Calculated properties

r²SCAN run on amorphous gallium zinc oxide with an atomic Ga:Zn ratio of 2:1, Zn atom (bonded to 5 O; to 4 O without the defect; 3.10 Å from the defect) at interstitial H (charge -1; as a hydroxyl; nearest metals Ga at 2.2 Å, Ga at 2.2 Å, Zn at 2.4 Å, Ga at 2.9 Å and Ga at 3.1 Å) (remark: not checked against measurements; a learned potential made the glass; metals trap two of the electrons; without the cell's charged background, about 0.2 eV higher per unit of positive charge; with the core hole its sign may differ) finished: ΔEB(Zn 1s, initial state) with respect to the pristine-film Zn average = -0.18 eV, initial-state Zn 1s core-level binding energy shift relative to the same atom in the defect-free structure = 0.09 eV
HSE run on an O vacancy with added F near the interface of orthorhombic Hf0.5Zr0.5O2(100) on amorphous SiO2, 5.9 Å into the orthorhombic Hf0.5Zr0.5O2 from interface 1 (remark: one site in one model; this method missed its lab check) finished: ε(+1/0) − E_VBM (orthorhombic Hf0.5Zr0.5O2) = 5.16 eV
RPBE//rev-vdW-DF2 run on N* on Mo(110) with 1.7 pre-adsorbed C6H6* per nm², 1.75 nm² cell (remark: the same calculation in rev-vdW-DF2 missed its lab check on clean surfaces) finished: ΔEf [NH3(g)/H2(g) reference] = -0.54 eV
RPBE//rev-vdW-DF2 run on AlH(CH3)2Cl* on Al-terminated NiAl(100) (remark: the same calculation in rev-vdW-DF2 missed its lab check; a bond is so stretched that an adsorbate may be little more than its pieces; some starts fell apart, so it may be short-lived) finished: formation energy relative to Al(s), CH4(g), HCl(g) and H2(g) = -1.09 eV
r2SCAN+rVV10 run on fluorinated rutile SnO2(110), with 9.3 F per nm², reaction Sn(tfac)4* → Sn vacancy + Sn(tfac)4(g) (tfac = trifluoroacetylacetonate) at a top Sn atom (originally bonded to 5 O and 1 F), 1.29 nm² cell (remark: not checked against measurements; a state may be metastable; crowded by its periodic images; sensitive to the slab's thickness; the last uptake includes an O atom's return to its site) finished: etch product desorption energy = 2.49 eV
DD-PBE0 on HSE06 geometries run on HfO2 in Pca21, Mg on Hf's site next to N on O's site, charge +2, spin 1/2, on the O site with 3 Hf at a mean 2.10 Å, about C1 symmetry, nucleus: Hf with 6 O at 2.05 to 2.22 Å and 1 N at 2.31 Å, 2.31 Å from the atom with the most spin (remark: the electron may be partly the host's own; the isotropic part lacks core polarization) finished: Hf-177 isotropic HFCC = -7.02 MHz, ¹⁷⁷Hf dipolar HFC A_dip (A∥ = A_iso + 2A_dip) = 1.12 MHz
PBE0-D3(BJ) on r2SCAN+rVV10 geometries run on La2Si2O7 glass, reaction Si-O + HCl → Si-Cl + H-O of one molecule with one Si-O bond, at one 1.69 Å bond picked as typical, with the attacked Si bonded to 4 O, and the leaving O to 2 Si and 1 La at angles of 90° and 135° to the bond (remark: a learned potential made the glass) finished: calculated zone-centre energy gap of the cell prior to the molecule's arrival = 6.59 eV, calculated Γ-point band gap of the supercell in the pre-reaction complex = 5.99 eV, calculated Eg (supercell, Γ, product state) = 5.97 eV
a mean-field microkinetic model on RPBE//rev-vdW-DF2 (worse than guessing on published processes) run on thermal ALD of ZrAl3 on Al-terminated D023-ZrAl3(110) from ZrCl4, then Al(CH3)2Cl, then H2, doses: 10 Pa for 2 s then 100 Pa for 10 s then 100 Pa for 10 s, with 5 s purges (remark: this model missed its lab check; saturation is unsure, as dense layers rebuild the surface; no growth of ZrAl3; that may be false, as this functional puts deposition too far uphill) finished: net number of Al atoms deposited per unit area per cycle at 100 °C = 0.00 atoms/nm², net number of Zr atoms deposited per unit area per cycle at 100 °C = 0.00 atoms/nm²
GGA-PBEsol run on niobium trialuminide (NbAl3) in I4/mmm, D022 structure, in tension along [101], other stresses relaxed (remark: not checked against measurements) finished: ε_eng at peak tensile stress = 16.5 %
PBE0-D3(BJ)/SMD//B3LYP-D4 run on Si–O bond rupture in the Si(OH)3-OSi(NH2)3 cluster model of silicon oxynitride on acid hydrolysis by H3O⁺ in aqueous medium, 3 further explicit waters, etchant at 1 mol/L, associative path (remark: this method missed its lab check) finished: reactant-complex free energy at 25 °C, referenced to the free reactants = -30.5 kJ/mol, Gibbs energy change at 25 °C on going from the separated reactants to transition state 1 (Si-O formation accompanied by 2 H transfers) = 41.6 kJ/mol, Gibbs free energy of the intermediate (adduct) relative to the separated reactants at 25 °C = 29.4 kJ/mol, ΔG(isolated reactants → transition state 2) for cleavage of the Si–O bond at 25 °C = 73.4 kJ/mol, relative free energy of the product complex (PC) at 25 °C, with the sum of the isolated reactants set to zero = -9.8 kJ/mol
LAK on r2SCAN geometries run on amorphous InGaZnO_x (In/Ga/Zn molar ratio 1/2/1), O atom (bonded to 1 In and 2 Ga; 3.10 Å from the defect) at an O vacancy holding one H (charge -1; as H on metal; the missing O was bonded to 1 In, 1 Ga and 1 Zn; nearest metals In at 1.6 Å, Zn at 1.9 Å, Ga at 2.1 Å, Ga at 3.1 Å and Ga at 3.3 Å) (remark: such values missed their lab check; a learned potential made the glass; it may ionize in a larger cell; metals trap two of the electrons, and in HSE06 such forms are almost never as stable as charge +1; includes a lasting rearrangement of the glass) finished: ¹⁷O quadrupolar coupling constant C_Q = 4.24 MHz
rev-vdW-DF2 run on SiH4* + Cl* → SiH3* + HCl* over Rh(211) at an Cl precoverage of 5.6 per nm², 1.07 nm² cell (remark: this method missed its lab check on clean surfaces' barriers; an adsorbed state may be short-lived; only an estimate, as no saddle converged) finished: reverse activation barrier from the separately adsorbed products = 2.09 eV
r2SCAN+rVV10 run on Au6 supported on trimethylsilylated α-cristobalite SiO2(101) with OSiMe3 and OH surface densities of 2.4 and 2.4 nm⁻², respectively, lowest heaped or upright form (remark: may include a change of the surface itself; an atom lies within the surface) finished: r_min(Au-Au) within the cluster = 2.58 Å, shortest bond length to surface H = 2.18 Å, Q_Bader of the cluster = -0.03 e, ms of the cluster (Hirshfeld, net) = 0.0 μ_B, E_adh, frozen free-cluster reference (positive = bound) = 1.88 eV
PBEsol on r2SCAN+rVV10 geometries run on shorted MIM capacitor with a wurtzite Al0.67Sc0.33N(0001) dielectric and W(110) electrodes, 8 cation planes thick, ordered alloy with zigzag chains of the rarer cation, bcc W strained to fit the film, abrupt single-domain model, with 1/3 N added for each outermost cation at its top interface, polarized away from the top interface (remark: the same calculation in HSE06 missed its lab check) finished: n-type Schottky barrier with polarisation pointing away from the interface = 0.97 eV, electron barrier height for polarization directed toward the interface = 1.21 eV, hole Schottky barrier height with polarization pointing away from the interface = 1.86 eV, hole barrier height for polarization directed toward the interface = 1.62 eV
r²SCAN run on aluminum antimonide (AlSb) in F-43m, mode I cleavage on (111), cut between atomic planes 2.67 Å apart, with Al outermost on one side and Sb on the other (remark: not checked against measurements; the clean faces are a reconstruction, which may need heat to form; may depend on the slab's thickness) finished: Griffith work of fracture after relaxation in a 1×1 in-plane cell (both fracture surfaces together) = 2.07 J m⁻²
r²SCAN run on interstitial Mn atom in fluorinated silicate glass (SiOF) containing 7% F, charge +1, Fermi level at mid-gap, mean over cells' lowest sites (remark: not checked against measurements; the glass is a bond-switching model) finished: E_sol (ref. bulk Mn) = 1.90 eV, insertion energy relative to an isolated Mn atom = -1.33 eV
r²SCAN run on amorphous In-Ga-Zn oxide (In:Ga:Zn = 2:1:2), O atom (bonded to 1 In and 2 Zn; 2.72 Å from the defect) at interstitial H (charge -1; as a hydroxyl; nearest metals Zn at 2.6 Å, Zn at 2.7 Å, In at 2.7 Å, Ga at 3.0 Å and Zn at 3.2 Å) (remark: such values missed their lab check; a learned potential made the glass; it may ionize in a larger cell; metals trap two of the electrons, and in HSE06 such forms are almost never as stable as charge +1; includes a lasting rearrangement of the glass) finished: ¹⁷O quadrupolar coupling constant C_Q = 5.86 MHz, electric-field-gradient (EFG) asymmetry η = 0.41
r2SCAN ΔSCF run on InGaZnO4 in the amorphous phase, Ga atom (neighbours O at 1.80, 1.82, 1.86 and 1.89 Å; nearest metal Zn at 2.90 Å; 3.65 Å from the defect) at interstitial H (charge +1; as a hydroxyl; nearest metals Ga at 2.6 Å, In at 2.7 Å, In at 2.7 Å, Ga at 3.0 Å and Zn at 3.4 Å) (remark: not checked against measurements; a learned potential made the glass; includes a lasting rearrangement of the glass; without the cell's charged background, about 0.2 eV higher per unit of positive charge) finished: Ga 2p core-level shift (CLS) from the mean Ga binding energy in the pristine film = -0.08 eV
r²SCAN run on amorphous InGaZnO_x (In/Ga/Zn molar ratio 1/1/2), O atom (bonded to 1 Ga and 2 Zn; 3.42 Å from the defect) at an O vacancy holding one H (charge -1; as H on metal; the missing O was bonded to 1 In, 1 Ga and 2 Zn; nearest metals In at 2.0 Å, Zn at 2.0 Å, Zn at 2.1 Å, Ga at 2.2 Å and Zn at 3.4 Å) (remark: such values missed their lab check; a learned potential made the glass; metals trap two of the electrons, and in HSE06 such forms are almost never as stable as charge +1) finished: ¹⁷O quadrupolar coupling constant C_Q = 4.49 MHz, electric-field-gradient (EFG) asymmetry η = 0.29
r²SCAN run on amorphous In-Ga-Zn oxide (In:Ga:Zn = 1:3:2), O atom (bonded to 3 Ga and 1 Zn; to 2 Ga and 1 Zn without the defect; 3.31 Å from the defect) at an O vacancy (charge 0; the missing O was bonded to 1 In and 2 Ga; nearest metals Ga at 1.8 Å, In at 1.8 Å, Ga at 2.8 Å, Ga at 3.3 Å and Zn at 3.3 Å) (remark: not checked against measurements; a learned potential made the glass; with the core hole its sign may differ) finished: ΔEB(O 1s, initial state) with respect to the pristine-film O average = 0.16 eV, initial-state O 1s core-level binding energy shift relative to the same atom in the defect-free structure = -0.15 eV
r²SCAN run on In2O3 in the amorphous phase, O atom (bonded to 4 In; 2.85 Å from the defect) at interstitial H (charge -1; as a hydroxyl; nearest metals In at 2.6 Å, In at 2.7 Å, In at 2.7 Å, In at 2.7 Å and In at 2.9 Å) (remark: not checked against measurements; a learned potential made the glass; it may ionize in a larger cell; metals trap two of the electrons, and in HSE06 such forms are almost never as stable as charge +1; without the cell's charged background, about 0.2 eV higher per unit of positive charge; with the core hole its sign may differ) finished: ΔEB(O 1s, initial state) with respect to the pristine-film O average = 0.01 eV, initial-state O 1s core-level binding energy shift relative to the same atom in the defect-free structure = 0.04 eV
TASK run on an In vacancy near the interface of Al2O3 on As-terminated In0.5Ga0.5As(001), 2.3 Å into the In0.5Ga0.5As from interface 2, the lower As-terminated (001) face of In0.5Ga0.5As against Al2O3, at a site bonded to 4 As (remark: one site in one model; the defect moves or rebonds away from this site; includes a wider rearrangement of the stack; the same calculation in HSE06 missed its lab check) finished: U_eff = E(q+1) + E(q−1) − 2E(q) at q = -1 = -0.65 eV, U_eff = E(q+1) + E(q−1) − 2E(q) at q = -2 = 1.02 eV
HSE run on a-Al2O3/a-In3GaZn2O8 stack, added N atom (bonded to 1 O at 1.22 Å and 1 Al at 1.91 Å with an angle of 132°; 1.1 Å into the amorphous In3GaZn2O8 from the interface) at an O vacancy with added N (charge +3; spin moment 2 μB; 1.1 Å into the amorphous In3GaZn2O8 from the interface) in a stack (remark: one small model of the interface; includes a wider rearrangement of the stack; atoms move off their sites) finished: IAO atomic charge of nitrogen in the electronic ground state = -0.18 e
r²SCAN run on gallium(III) arsenide (GaAs), Li in an interstitial position adjacent to substitutional Be on the Ga site, charge 0, atom: As with 1 Be at 2.35 Å, 3 Ga at 2.46 to 2.49 Å and 1 Li at 2.68 Å, 2.3 Å from the defect finished: ground-state partial charge on arsenic from Bader analysis = -0.99 e, Bader charge difference Δq of As (defective minus pristine crystal) = -0.32 e
r2SCAN+rVV10//rev-vdW-DF2 run on Al(CH3)2 adsorbed on Al-terminated θ-CuAl2(001) precovered with 1.1 iPr-amd per nm², 1.83 nm² cell, iPr-amd: N,N'-diisopropylacetamidinate (remark: the same calculation in rev-vdW-DF2 missed its lab check on clean surfaces; the clean surface's cell may differ in width) finished: adsorption energy relative to that on the clean surface (positive = destabilized) = 0.07 eV
HSE run on HfZrO4 in Pc, Ga on Hf's site next to Ta on Hf's site, polar orthorhombic phase, Hf and Zr in alternate (001) planes, charge +1, spin 1/2, about C1 symmetry, nucleus: O with 1 Hf at 2.03 Å, 1 Ga at 2.04 Å and 1 Zr at 2.16 Å, 2.53 Å from the atom with the most spin (remark: a lower, rearranged state exists) finished: p contribution to the site's PAW-sphere spin magnetisation = 0.085 electrons
HSE run on As at the Ga site near the interface of pseudomorphic In0.5Ga0.5As on an InP(001) substrate, 2.3 Å into the In0.5Ga0.5As from interface 1, at a site bonded to 4 As (remark: one site in one model; this method missed its lab check) finished: isotropic 75As hyperfine parameter at the most spin-polarized atom in charge state +1 = 250.2 MHz
PBEsol ΔSCF on HSE06 geometries run on nitrided SiO2 film on the polar 4H-SiC surfaces, O atom (bonded to 2 Si at 1.58 to 1.69 Å with an angle of 145°; 2.2 Å from the defect's centre; 0.9 Å into the amorphous SiO2 from the interface at the C face (000-1) of 4H-SiC) at interstitial H (charge -1; 0.2 Å into the amorphous SiO2 from the interface at the C face (000-1) of 4H-SiC) in a stack (remark: atoms' shifts narrowly missed their lab check; one small model of the interface; atoms move off their sites) finished: O 1s core-level shift with respect to the mean binding energy in the interior of a-SiO2 without the defect = -1.75 eV, O 1s initial-state shift with respect to the average binding energy in the interior of the amorphous SiO2 without the defect = -1.18 eV, final-state contribution to the O 1s core-level shift relative to the mean line inside defect-free amorphous SiO2 = -0.57 eV
ωB97M-V/SMD//B3LYP-D4 run on wet-chemical oxidation by aqueous AcOOH of the Si-C bond of Si(OH)F2-CH2SiH3, a cluster representing SiC or SiCO, 3 further explicit waters, etchant at 1 mol/L, multistep oxidation (remark: this method missed its lab check; probably too high, as this functional overestimates saddles with a long O-O bond) finished: electronic energy of the third transition state relative to the separated reactants (C-O forms, Si-C breaks and O-O breaks) = 58.8 kJ/mol
LC-ωPBE-D3(BJ)/SMD//B3LYP-D4 run on the aqueous oxidation of the Si-H bond of Si(SiH3)F2-H (a cluster model of silicon) by H2O2 with HF, 3 further explicit waters, etchant at 1 mol/L, its parts already together, multistep oxidation (remark: this method missed its lab check; the change with temperature is unreliable) finished: log10 of the pseudo-first-order Eyring rate constant per bond in s⁻¹ at 80 °C and 1 mol/L preassociated etchant = -2.8
TASK on r2SCAN geometries run on rutile GeO2:Cl (P42/mnm) with Cl_O on 1.04% of O sites, 7.5×10²⁰ cm⁻³, periodic array of neutral dopants, at the undoped r2SCAN lattice, no spin-orbit coupling (remark: the same calculation in HSE06 missed its lab check) finished: BM shift (undoped host, RBA, same electron density n) = 0.992 eV, m*e,opt of the undoped host in the RBA at matched carrier density = 0.427 m0, unscreened free-carrier plasma energy from rigid filling of the undoped host's conduction bands to the same electron concentration = 1.55 eV
optB88-vdW//rev-vdW-DF2 run on the reaction SiH2F2* → SiH2F* + F* on Si-terminated HfSi(210) (axes b < c < a) (remark: not checked against measurements) finished: ΔrE for separately adsorbed species = -0.07 eV